Calculated properties

amorphous Si$_{36}$N$_{22}$C$_{28}$H$_{54}$ (SiCN:H, [H] = 39 at.%), reaction Si-N + HF → Si-F + H-N of one molecule with one Si-N bond, at one 1.76 Å bond picked for a low transition state, with the attacked Si bonded to 1 H, 1 N and 2 C, and the leaving N to 3 Si at angles of 106° and 117° to the bond by r2SCAN+rVV10 (remark: the glass is a bond-switching model; the highest of 2 saddles; rough, as the saddle's unstable mode wasn't resolved) → change in zero-point energy from the isolated gas molecule and empty glass to the transition state 0.06 eV
N occupying the oxygen site in a-Ga$_{2}$O$_{3}$, at an O site originally bonded to Ga at 1.83 Å, Ga at 1.90 Å, Ga at 1.93 Å by r²SCAN (remark: a learned potential made the glass; not checked against measurements, and a related check on crystals missed; the RPA puts such levels lower in energy; one site in one model) → (+1/−1) level's depth below the conduction band minimum 1.34 eV
amorphous In-Ga oxide (In:Ga = 3:1), O atom (bonded to 3 In and 1 Ga; 2.91 Å from the defect) at an O vacancy holding one H (charge +1; as H on metal; the missing O was bonded to 1 In and 2 Ga; nearest metals Ga at 1.8 Å, Ga at 2.2 Å, In at 2.3 Å, In at 3.2 Å and Ga at 3.2 Å) by LAK on r2SCAN geometries (remark: such values missed their lab check; a learned potential made the glass) → C_Q (e²qQ/h) of ¹⁷O -1.64 MHz
TiN (100), bare, reaction C5H13O2Si* + H2 → C5H14O2Si + H* at a full inhibitor layer of trimethoxy(propyl)silane (bound by Si(nPr)(OMe)3 → SiC5H13O2* + CH3O*; 1.7 per nm²), 1.78 nm² cell by rev-vdW-DF2//r2SCAN+rVV10 (remark: r2SCAN+rVV10 missed its lab check on layers' densities and losses) → reaction energy from the separated reactants to the separated products 1.95 eV
AlF overlayer on Mo(321), 1.11 nm² cell by rev-vdW-DF2 (remark: not checked against measurements; lies above a mixture of thinner and denser layers in rev-vdW-DF2) → average chemisorption or physisorption energy per adsorbate at 3.6 per nm², negative if bound -3.15 eV, average chemisorption or physisorption energy per adsorbate at 7.2 per nm², negative if bound -3.07 eV, average chemisorption or physisorption energy per adsorbate at 9.0 per nm², negative if bound -3.09 eV, average chemisorption or physisorption energy per adsorbate at 11.7 per nm², negative if bound -3.02 eV
amorphous InGaZnO$_{4}$ cooled from the melt at 3 K/ps, O atom (bonded to 1 In, 2 Ga and 1 Zn; 2.54 Å from the defect) at an O vacancy holding two H (charge 0; as two H on metals; the missing O was bonded to 3 In and 1 Zn; nearest metals Zn at 1.9 Å, In at 2.2 Å, In at 2.2 Å, In at 2.3 Å and Ga at 3.1 Å) by r²SCAN (remark: not checked against measurements; a learned potential made the glass; with the core hole its sign may differ) → initial-state O 1s core-level binding energy shift relative to the O average in the defect-free film 0.42 eV, initial-state O 1s core-level binding energy shift relative to the same atom in the defect-free structure 0.36 eV
gas-phase reaction SnH2Me2 → SnHMe2 + H by ωB97M(2)//PBE0-D3(BJ) → BDE_298 321.8 kJ/mol
oxidation of the silicon–hydrogen bond of SiF$_{3}$-H with H$_{2}$O$_{2}$ in aqueous medium, 3 further explicit waters, etchant at 1 mol/L, multistep oxidation by DLPNO-CCSD(T)/CBS//B3LYP-D4 plus ωB97M-V/SMD solvation (remark: this method missed its lab check; the change with temperature is unreliable) → log10 of the per-bond transition state theory rate in s⁻¹ at 80 °C in 1 M etchant -0.3
α-Al$_{2}$O$_{3}$ (R$\bar{3}$c), point defect H$_{i}$, charge +1 by PBEsol → on-site force constant of H along the softest direction 2.9 eV/Å², on-site force constant of H along the intermediate principal axis 5.9 eV/Å², maximum principal value of the onsite force-constant tensor Φ$_{ii}$ of the hydrogen atom 27.1 eV/Å²
h-BN (P63/mmc), Pt on B's site by DD-RSH-CAM (remark: spin-orbit coupling matters here, and is left out; less sure for a partly filled d or f shell) → (+1/0) level relative to the valence band maximum 2.34 eV, (+1/0) level's depth below the conduction band minimum 4.39 eV, (0/−1) level relative to the valence band maximum 3.72 eV, (0/−1) level's depth below the conduction band minimum 3.01 eV, (−1/−2) level relative to the valence band maximum 5.15 eV, (−1/−2) level's depth below the conduction band minimum 1.58 eV
gas-phase reaction GeH3(NHMe) → GeH4 + HN=CH2 by r2SCAN-D4//PBE0-D3(BJ) (remark: not checked against measurements) → reaction enthalpy at 298 K 103.8 kJ/mol
bare Cu(111), bis(ethylcyclopentadienyl)ruthenium adsorbed on a full inhibitor layer of methanethiol (bound by MeSH → CH3S* + ½ H2; 6.1 per nm²), less one molecule per cell,, 1.48 nm² cell by r2SCAN+rVV10 (remark: not checked against measurements; the inhibitors move aside, over an unknown barrier) → molecular E$_{ads}$, negative for exothermic adsorption -0.91 eV
CuAu-ordered Ga$_{0.5}$Al$_{0.5}$As (P$\bar{4}$m2), point defect Ba$_{Ga}$, an ordered alloy, with the pure elements as reservoirs by r2SCAN with HSE06 band edges (remark: not converged with the cell's size; not checked against measurements) → formation energy for E$_{F}$ in the middle of the band gap 1.35 eV, most stable charge state with the Fermi level at midgap -1 e
HCO adsorbed on the Hf/N-terminated HfN(100) surface by rev-vdW-DF2 (remark: the program warned about an electronic state) → net atoms-in-molecules (AIM) charge of the adsorbate -0.94 e, change in work function due to adsorption of one adsorbate per 1.03 nm² 0.37 eV, highest adsorbate normal-mode frequency (harmonic approximation) 2779 cm-1
amorphous HfO$_{2}$ surface bearing 6.7 OH groups per nm², reaction O-[C3H9Si]* + Hf(NMe2)4 → O-Hf(NMe2)3* + [C3H9Si]NMe2 (Hf(NMe2)4 = tetrakis(dimethylamido)hafnium) at a full inhibitor layer of methoxytrimethylsilane (bound by SiMe3(OMe) + H* → SiC3H9* + CH4O; 2.5 per nm²), 1.19 nm² cell by rev-vdW-DF2//r2SCAN+rVV10 (remark: not checked against measurements; an unconfirmed saddle; one patch of a glass that a learned potential made; other bonds change too) → saddle-point energy relative to the isolated reactants 1.06 eV, activation barrier from the adsorbed state 1.76 eV
CaNi$_{2}$Si (P6$_{3}$/mmc) by HSE06 (remark: not checked against measurements) → total Fermi surface area, summed over both spins 29.6 Å⁻², average carrier speed at the Fermi level 8.03 ×10⁵ m/s, Fermi-level DOS per atom 0.411 states/(eV atom)
an extra Mg atom in hydrogenated amorphous silicon carbonitride (SiCN:H) with 39% H, charge 0, mean over cells' lowest sites by PBEsol on r2SCAN geometries (remark: not checked against measurements; the glass is a bond-switching model) → solution energy referenced to bulk Mg 0.08 eV, solution energy (atomic Mg reference) -1.63 eV
NbAl$_{3}$ (I4/mmm), D022 structure, in tension along [110], other stresses relaxed by r²SCAN (remark: this method missed its lab check) → ideal tensile strength (ITS, first local maximum in true stress) 27.1 GPa, normalised ideal strength σ$_{id}$/E 0.084
amorphous In-Ga-Zn oxide (In:Ga:Zn = 5:1:6), H atom (neighbours Zn at 1.59 Å (which has 3 O), Zn at 1.68 Å (4 O); nearest O at 2.30 and 2.51 Å) at an O vacancy holding one H (charge -1; as H on metal; the missing O was bonded to 2 In and 2 Zn; nearest metals In at 1.6 Å, In at 1.9 Å, In at 2.5 Å, Zn at 2.5 Å and Zn at 2.8 Å) by r²SCAN (remark: such values missed their lab check, which had only other elements; a learned potential made the glass; it may ionize in a larger cell; metals trap two of the electrons, and in HSE06 such forms are almost never as stable as charge +1; includes a lasting rearrangement of the glass) → NQCC C_Q for ²H 0.070 MHz, quadrupolar asymmetry 0.41
Si(110) with H termination away from the reaction site, reaction CH3* + H* → CH4(g) (recombinative desorption) at two top atoms that surface each other across a trough (Ge-CH3 and Ge-H), 1.25 nm² cell by transition-state theory on r2SCAN+rVV10 (remark: this method missed its lab check on barriers; a state with two lone dangling bonds may have a lower, spin-polarized form) → log10(k/s⁻¹) from the start of the reaction path at 400 °C -4.3, log10(k/s⁻¹) from the start of the reaction path at 600 °C -0.3, log10(k/s⁻¹) from the start of the reaction path at 800 °C 2.2, log10(k/s⁻¹) from the start of the reaction path at 1000 °C 3.9
•Ge≡Ge3 defect near the GeO$_{2}$/Ge(001) interface in model 2, 2.3 Å into the Ge from interface 1 by HSE06 (remark: one site in one model; one charge is only metastable; this method failed its lab check on Si and SiC) → optical (vertical) transition level ε$_{opt}$(+1→0) above the valence band edge of Ge 0.11 eV, relaxation energy after the vertical transition from charge +1 to 0 0.34 eV, offset ΔQ of the potential energy minima in the configuration coordinate diagram, +1/0 5.1 amu^½ Å
H$_{2}$SO$_{4}$-assisted hydrolysis of the Si–N bond in the silicon nitride cluster model Si(OH)$_{3}$-NHSiH$_{3}$ in aqueous solution, 3 further explicit waters, etchant at 1 mol/L, its parts already together, associative path by r2SCAN-D4/SMD//B3LYP-D4 (remark: this method missed its lab check; ωB97M-V's Si-N barriers are far below those from measured etch rates) → Gibbs free energy barrier at 25 °C (largest rise from the reactants or any preceding minimum) 24.4 kJ/mol, log10 of the Eyring rate constant per bond (s⁻¹) at 25 °C and 1 M preassociated etchant 8.5
amorphous phase of In-Ga-Zn-O with 2:1:2 cation stoichiometry, Zn atom (bonded to 4 O; 3.92 Å from the defect) at an O vacancy holding two H (charge +2; as one H on metal and a hydroxyl; the missing O was bonded to 2 In and 2 Zn; nearest metals In at 2.2 Å, In at 2.6 Å, Zn at 2.7 Å, Zn at 3.0 Å and In at 3.8 Å) by r²SCAN (remark: not checked against measurements; a learned potential made the glass; the structure isn't a minimum in HSE06; without the cell's charged background, about 0.2 eV higher per unit of positive charge; with the core hole its sign may differ) → initial-state Zn 1s core-level binding energy shift relative to the Zn average in the defect-free film -0.63 eV, initial-state Zn 1s core-level binding energy shift relative to the same atom in the defect-free structure -0.17 eV
free-standing (110) slab of monoclinic (P21/c) Hf$_{0.5}$Zr$_{0.5}$O$_{2}$ with 8 cation layers, Hf and Zr in alternate planes, with 2 H2O taken up on each face per 38 Å² cell by r2SCAN+rVV10 (remark: not checked against measurements; sensitive to the arrangement of H) → vacuum-level difference ΔE$_{vac}$ between the two sides (absolute value) 0.02 eV, ionisation potential shift relative to the clean slab (measured from the bulk valence band maximum, averaged over the two faces) -0.33 eV
one zinc atom incorporated on the aluminum sublattice of NiAl at 4.2 Å below the Al/Ni-terminated (110) face by BEEF-vdW on rescaled rev-vdW-DF2 geometries (remark: the same calculation in rev-vdW-DF2 missed its lab check on pure metals) → substitution energy of Zn for Al relative to bulk Zn and bulk Al 0.79 eV
gas-phase dissociative ionization e⁻ + Ga(CH2Ph)Cl2 → Ga(CH2Ph)Cl + Cl⁺ + 2 e⁻ by B2GP-PLYP-D3(BJ)//ωB97X-D3(BJ) (remark: not checked against measurements) → 0 K thermochemical limit for the reaction 17.16 eV
Ti on an outer site of S in free-standing monolayer TiS3 by r2SCAN+rVV10 (remark: such values missed their lab check) → (+2/+1) level relative to the valence band maximum -0.35 eV, (+2/+1) level's depth below the conduction band minimum 0.87 eV, (+2/+1) charge transition level relative to the vacuum level -5.94 eV, (+1/0) level relative to the valence band maximum 0.26 eV, (+1/0) level's depth below the conduction band minimum 0.26 eV, (+1/0) charge transition level relative to the vacuum level -5.33 eV
bare Pnma-NiSi(010) (shortest cell edge along b), Ge atom (in GeH3; bonded to 3 H, and to Si and 2 Ni of the surface) of reacted GeH4 (split into GeH3 (on Ni and Si) and H (on Si)), coverage 0.89 per nm² by PBEsol ΔSCF on r2SCAN+rVV10 geometries (remark: its lab check passed, but had no case like this; the thin slab distorts; the surface is metastable, as it has a lower form; a 3p hole stands in for the 3d one; other products may be lower) → Ge 3d5/2 core-level binding energy relative to E$_{F}$ (calibrated against one experimental peak) 29.81 eV
amorphous phase of In-Ga-Zn-O with 3:1:2 cation stoichiometry, Zn atom (neighbours O at 1.95, 1.98, 1.99 and 2.48 Å; H at 1.77 Å; nearest metal Zn at 2.89 Å; 1.77 Å from the defect) at interstitial H (charge -1; as H on metal; nearest metals Zn at 1.8 Å, In at 1.9 Å, Zn at 2.5 Å, In at 2.7 Å and Ga at 3.3 Å) by HSE06 ΔSCF on r2SCAN geometries (remark: not checked against measurements; a learned potential made the glass; usually not the lowest form at this charge; includes a lasting rearrangement of the glass; without the cell's charged background, about 0.2 eV higher per unit of positive charge) → Zn 2p core-level binding energy shift relative to the Zn average in the defect-free film 0.06 eV
12-cation-layer unsupported (110) slab of anatase TiO$_{2}$ (space group I41/amd), with 1 H2O taken up on each face per 25 Å² cell by one-shot HSE06 on r2SCAN+rVV10 orbitals and geometries (remark: not checked against measurements; sensitive to the arrangement of H; the k-mesh can miss a band edge) → ionisation energy I (mean of top and bottom faces) 8.48 eV
Ir (Fm$\bar{3}$m), Ir vacancy pair by PBEsol (remark: the same calculation in r2SCAN missed its lab check on diffusion in compounds, but not in pure metals) → migration energy 1.66 eV, sum of the defect formation and migration energies 5.43 eV, migration barrier relative to the lowest metastable state along the path 1.38 eV
clean RuAl(110) slab, O atom (bonded to C, and to Al and Ru of the surface) of intact adsorbed hexafluoroacetylacetone (enol), coverage 1.00 per nm² by RPBE ΔSCF on r2SCAN+rVV10 geometries (remark: not checked against measurements) → core-level O 1s binding-energy shift (relative to O bonded to C in gaseous Hhfac, after adding the adsorbate-free surface's work function) -2.61 eV